Within DD-r²SCANH, RbCaAt3 (P63/mmc, #194) is found to have a calculated direct band gap of 4.493 eV.